First-principles data

We ran DFT-PBEsol on ordered Mg0.5Zn0.5O (P4/mmm, tetragonal) and found that its volume per atom is 9.6 Å^3/atom.